DFT results

BaGa2GeSe6 in P1; r2SCAN+rVV10 shifted to the HSE06 gap; refractive index n (λ → ∞): 2.58; ion-clamped dielectric constant: 6.67; index of refraction n for 589 nm light: 2.79; optical birefringence (λ → ∞): 0.095; optical anisotropy Δn (589 nm): 0.132; reciprocal dispersive power: 8.9
VTiRb$_{2}$S$_{4}$ in Fddd; r2SCAN+rVV10; μ_0M_s: 0.15 T
ZnCeKSe$_{3}$ in Cmcm; HSE06; calculated smallest direct band-gap energy E$_{g}$,dir: 3.05 eV
Al$_{8}$Cu$_{4}$Lu in I4/mmm; r2SCAN; average QTAIM charge of Lu: 1.45 e; average QTAIM charge of Cu: -1.55 e; average QTAIM charge of Al: 0.60 e
PdRhHf$_{4}$ in Cmmm; r2SCAN; elastic modulus c$_{11}$: 243 GPa; elastic modulus c$_{12}$: 118 GPa; elastic modulus c$_{13}$: 105 GPa; elastic modulus c$_{22}$: 195 GPa; elastic modulus c$_{23}$: 118 GPa; elastic modulus c$_{33}$: 244 GPa
IrScBa$_{2}$O$_{6}$ in Fm$\bar{3}$m; r2SCAN; electric field gradient V$_{zz}$ at Ba: 0.00 ×10²¹ V/m²; electric field gradient V$_{zz}$ at Sc: 0.00 ×10²¹ V/m²; electric field gradient V$_{zz}$ at Ir: 0.00 ×10²¹ V/m²; electric field gradient V$_{zz}$ at O: 8.00 ×10²¹ V/m²; asymmetry parameter η of the O EFG tensor: 0.00; absolute value of the nuclear quadrupole coupling constant of oxygen: 4.96 MHz
Sn$_{3}$Pd$_{5}$Ba$_{2}$ in Ibam; r2SCAN; atomic volume: 23.5 Å^3/atom
HfVF6 in Fm-3m; GW (G0W0@r2SCAN); calculated bandgap: 4.81 eV
Zn$_{3}$Ru$_{4}$Nb$_{2}$ in P$\bar{3}$m1; r2SCAN; ⟨V$_{Bader}$⟩(Nb): 12.8 Å3; ⟨V$_{Bader}$⟩(Ru): 17.3 Å3; ⟨V$_{Bader}$⟩(Zn): 11.8 Å3
Zn$_{2}$Au$_{3}$Mg in P4/mmm; r2SCAN; PDOS(E$_{F}$) of gold 5d orbitals per eV per atom of Au: 0.049; PDOS(E$_{F}$) of zinc 3d orbitals per eV per atom of Zn: 0.004
Sc$_{6}$P$_{2}$S in P2$_{1}$/c; r2SCAN; D(E$_{F}$): 0.87 per eV per atom
Ti$_{5}$P$_{3}$O in P6$_{3}$/mcm; r2SCAN; nearest-neighbour bond length d(Ti–O): 2.17 Å; nearest-neighbour bond length d(Ti–P): 2.50 Å
Ba2RhGa2 in C2/m; r2SCAN; D(E$_{F}$): 0.62 per eV per atom
AgCoCl3 in C2/c; r2SCAN+U+rVV10; energy above the convex hull: 54 meV/atom; crystallographic density D$_{x}$: 3.88 g/cm3
MoBr3 in P63/mcm; r2SCAN+U+rVV10; electric field gradient V$_{zz}$ at Mo: -0.79 ×10²¹ V/m²; asymmetry parameter η of the Mo EFG tensor: 0.00; absolute value of the nuclear quadrupole coupling constant of molybdenum: 0.420 MHz; highest pure quadrupole resonance frequency of molybdenum: 0.126 MHz; electric field gradient V$_{zz}$ at Br: -28.6 ×10²¹ V/m²; asymmetry parameter η of the Br EFG tensor: 0.25
HgBr in I4/mmm; r2SCAN+rVV10; ΔE$_{f}$: -0.49 eV/atom [experiment: formation enthalpy -213.2 kJ/mol for Hg2Br2 (calorimetry)]
GaNi$_{6}$Mn in P4/mmm; r2SCAN; elastic modulus c$_{11}$: 264 GPa; elastic modulus c$_{12}$: 154 GPa; elastic modulus c$_{13}$: 161 GPa; elastic modulus c$_{33}$: 258 GPa; elastic modulus c$_{44}$: 136 GPa; elastic modulus c$_{66}$: 134 GPa
Ga$_{2}$VNb in P4/mmm; r2SCAN; absorption cross section per unit volume of a small sphere in water from 400 to 700 nm: 16 μm²/μm³; absorption cross section per unit volume of a small sphere in water from 700 to 1350 nm: 4.2 μm²/μm³
C$_{11}$H$_{15}$CuN$_{3}$O$_{5}$ in P$\bar{1}$; r2SCAN+rVV10; energy above the convex hull: 148 meV/atom; atomisation energy per atom: 4.76 eV/atom; crystallographic density D$_{x}$: 1.78 g/cm3
Ba5Dy8Zn4O21 in I4/m; r2SCAN; ΔE$_{f}$: -3.18 eV/atom
YbCN$_{3}$H$_{3}$ in P6$_{3}$/m; r2SCAN; ⟨V$_{Bader}$⟩(Yb): 15.8 Å3; ⟨V$_{Bader}$⟩(C): 5.3 Å3; ⟨V$_{Bader}$⟩(N): 15.5 Å3; ⟨V$_{Bader}$⟩(H): 4.4 Å3
K$_{2}$Be(SeO$_{4}$)$_{2}$·2H$_{2}$O in P2$_{1}$/c; r2SCAN; K$_{0}$: 26 GPa
CsBeF3 in Pnma; r2SCAN shifted to the HSE06 gap; optical absorption edge at 1 μm⁻¹ (direct transitions only): 9.25 eV; calculated absorption onset energy minus bandgap: 0.33 eV; optical absorption edge at 10 μm⁻¹ (direct transitions only): 10.15 eV; linear absorption coefficient (direct transitions, 589 nm): 0.00 per μm; ideal solar cell efficiency for a 0.5 μm thick absorber with direct absorption only: 0.0 %
NaLi2TiBr6 in P1; r2SCAN+U+rVV10; absolute value of the nuclear quadrupole coupling constant of titanium: 51.6 MHz; highest pure quadrupole resonance frequency of titanium: 11.1 MHz